Fe3Ba4O10 (Cmce) was studied in HSE06, where its max abs(m) in Fe atomic spheres equals 3.36 μB.
Within r2SCAN+U, LaMnTeO6 (C2/c) is found to have a CBM effective mass of 3.60 m₀.
C34H32N2S2 (P-1) was studied in r2SCAN+rVV10, where its number of 3p electrons per sulfur atom in filled states equals 3.8 and its occupied S 3p band center relative to the valence band maximum equals -3.85 eV.
RbKHgBr4 (P21/m) was studied in HSE06, where its computed lowest direct bandgap equals 3.42 eV, its bandgap calculated with spin–orbit coupling (SOC) equals 3.35 eV and its computed direct band gap with SOC equals 3.35 eV.